DFT results

At the RPBE//rev-vdW-DF2 level, the reaction MoO2(acac)2* → MoO2(CH3C(O)CHC(CH2)O)(acac)* + H* on Mo(321) precovered with 9.0 NH per nm² (1.67 nm² cell, acac: acetylacetonate) (remark: the layer rearranges into a higher form than its reference, and a lower one may exist; the search may have missed a lower arrangement of the layer; the clean surface was searched harder than the layer; it binds differently on the clean surface) shows a TS energy shift, covered minus clean surface, gas-referenced of 2.91 eV.
At the RPBE//rev-vdW-DF2 level, the dissociation of adsorbed N2O into N2* and O* on Ir(111) bearing 1.9 hexafluoroacetylacetonate per nm² (1.61 nm² cell, hfac: hexafluoroacetylacetonate) (remark: the clean surface's cell may differ in width; the top lies below the separated reactants or products) shows a TS energy shift, covered minus clean surface, gas-referenced of 0.33 eV.
According to rev-vdW-DF2, the bond scission HCHO(a) → HCO(a) + H(a) on Ru(0001) with an ethylbenzene adlayer of 1.3 molecules/nm² (1.59 nm² cell, PhEt: ethylbenzene) (remark: this method missed its lab check on clean surfaces' barriers; the clean surface's cell may differ in width) has a TS energy shift, covered minus clean surface, gas-referenced of -0.06 eV.
According to r2SCAN+rVV10//rev-vdW-DF2, the reaction SiH3Cl* → SiH2Cl* + H* on Si-terminated MnP-type RhSi(011) (axes b < a < c) precovered with 4.4 CH2CHCH2 per nm² (1.58 nm² cell) (remark: the same calculation in rev-vdW-DF2 missed its lab check on clean surfaces' barriers; the layer rearranges into a higher form than its reference, and a lower one may exist; DFT didn't follow the whole path; it binds differently on the clean surface) has a TS energy shift, covered minus clean surface, gas-referenced of 0.92 eV.
According to optB88-vdW//rev-vdW-DF2, the reaction Rh(acac)(cod)* + O* → Rh(cyclo[CH2CH2CHCHCH2CHCHCH])(acac)* + OH* on Rh(211) precovered with 7.9 O per nm² (1.78 nm² cell, acac: acetylacetonate, cod: 1,5-cyclooctadiene) (remark: the same calculation in rev-vdW-DF2 missed its lab check on clean surfaces' barriers; the layer rearranges into a higher form than its reference, and a lower one may exist; the clean surface was searched harder than the layer; it binds differently on the clean surface; the clean surface's cell may differ in width) has a TS energy shift, covered minus clean surface, gas-referenced of 2.68 eV.
According to rev-vdW-DF2, the reaction Si2H6* → SiH3SiH2* + H* on Co/Si-terminated CoSi(100) precovered with 1.9 (EtCp) per nm² (1.56 nm² cell) (remark: this method missed its lab check on clean surfaces' barriers; the clean surface's value is doubtful; the clean surface's cell may differ in width) has a TS energy shift, covered minus clean surface, gas-referenced of -0.07 eV.
According to optB88-vdW//rev-vdW-DF2, the reaction SiCl4* → SiCl3* + Cl* on Si-terminated tetragonal MoSi2(112) precovered with 3.6 (Cp) per nm² (1.65 nm² of surface per periodic cell) (remark: the same calculation in rev-vdW-DF2 missed its lab check on clean surfaces' barriers; the barrier may be too high, as the path starts above the reactants' lowest state; the layer rearranges into a higher form than its reference, and a lower one may exist; the search may have missed a lower arrangement of the layer; the saddle is mainly another motion than the bond's breaking; the clean surface's cell may differ in width) has a TS energy shift, covered minus clean surface, gas-referenced of 1.93 eV.
According to r2SCAN+rVV10//rev-vdW-DF2, the reaction MoOCl4* + Si* → MoOCl3* + SiCl* on Si-terminated Mo3Si(110) precovered with 8.9 Si per nm² (1.35 nm² cell) (remark: the same calculation in rev-vdW-DF2 missed its lab check on clean surfaces' barriers; only an estimate, as no saddle converged; it binds differently on the clean surface) has a TS energy shift, covered minus clean surface, gas-referenced of 0.56 eV.
At the r2SCAN+rVV10//rev-vdW-DF2 level, the reaction Ni(tmeda)Cl2* → Ni(tmeda)Cl* + Cl* on Al/Ni-terminated NiAl(110) precovered with 5.5 C2H5 per nm² (1.64 nm² cell, tmeda: tetramethylethylenediamine) (remark: the same calculation in rev-vdW-DF2 missed its lab check on clean surfaces' barriers; the layer has a lower arrangement that the search missed; the saddle has no imaginary mode on a rigid slab; the layer rearranges into a higher form than its reference, and a lower one may exist; the search may have missed a lower arrangement of the layer; may be bound too weakly, as this method favours another spin; it binds differently on the clean surface) shows a TS energy shift, covered minus clean surface, gas-referenced of 0.99 eV.
According to optB88-vdW//rev-vdW-DF2, SiH2Cl2* → SiH2Cl* + Cl* on the Si-terminated NbSi2(10-12) surface with 3.9 N(CH3)2/nm² preadsorbed (1.53 nm² of surface per periodic cell) (remark: the same calculation in rev-vdW-DF2 missed its lab check on clean surfaces' barriers; the barrier may be far too high, as the path may not begin at the reactant's lowest pose; the layer rearranges into a higher form than its reference, and a lower one may exist; getting through the layer probably has a higher barrier; the saddle is mainly another motion than the bond's breaking; it binds differently on the clean surface; further bonds break past the saddle) has a TS energy shift, covered minus clean surface, gas-referenced of 0.73 eV.
According to RPBE//rev-vdW-DF2, TaBr5* → TaBr4* + Br* on the Al-terminated Al3Ta(110) surface with 3.6 CH3CH(CH2)CH3/nm² preadsorbed (1.4 nm² of surface per periodic cell) (remark: the layer rearranges into a higher form than its reference, and a lower one may exist; it binds differently on the clean surface) has a TS energy shift, covered minus clean surface, gas-referenced of 2.58 eV.
At the r2SCAN+rVV10//rev-vdW-DF2 level, SiHCl3* → SiCl3* + H* on the Si-terminated NiSi2(111) surface with 7.8 CO/nm² preadsorbed (1.15 nm² of surface per periodic cell) (remark: the same calculation in rev-vdW-DF2 missed its lab check on clean surfaces' barriers; the layer has a lower arrangement that the search missed; counts from the reactant's rearranged layer; the top may be too high, as its layer is in a higher form than the reactant's; the layer is metastable; only an estimate, as no saddle converged; it binds differently on the clean surface) shows a TS energy shift, covered minus clean surface, gas-referenced of 1.04 eV.
According to r2SCAN+rVV10//rev-vdW-DF2, the reaction Ti(N(CH3)2)4* → Ti(CH3NCH2)(N(CH3)2)3* + H* on Si-terminated C54-TiSi2(111) precovered with 8.8 Cl per nm² (1.82 nm² of surface per periodic cell) (remark: the same calculation in rev-vdW-DF2 missed its lab check on clean surfaces' barriers; the layer has a lower arrangement that the search missed; the surface itself rearranges; the layer rearranges into a higher form than its reference, and a lower one may exist; may include a further rebuilding of the surface; the clean surface was searched harder than the layer; it binds differently on the clean surface) has a TS energy shift, covered minus clean surface, gas-referenced of 1.29 eV.